Computed values

1. Pt7Ti6Ge7 (space group R3): DFT-r2SCAN volume per atom 18.2 A^3/atom
2. Mn5Ge3B (space group P6_3/mcm): DFT-r2SCAN volume per atom 12.4 A^3/atom